First-principles data

formula	case	theory	height of O relative to the top atomic plane of the clean surface [Å]	O–Al nearest-neighbour distance [Å]	O–Ru nearest-neighbour distance [Å]	r(O···O) to the closest other O in the layer [Å]	Bader charge of the oxygen atom [e]
surface-bound O atom on a slab of RuAl(110) with Al and Ru in the top layer	the most weakly bound atom of an adsorbed layer of 10.5 O atoms/nm² (8 per cell), with the others left on the surface, most stable site	rev-vdW-DF2	1.05	1.79	2.05	2.89	-1.10